2H-Au, (0001) face, 7.3 Å film / revPBE+D3(BJ) / surface energy per unit area: 1.69 J m-2 [experimental value: Au (Fm-3m): mean surface energy 1.41 J/m² (near melting point)]
layered LiCoO2, (11-20) face, 5.6 Å film / MACE-MPA-0 (machine-learned potential) / surface energy per unit area: 1.42 J m-2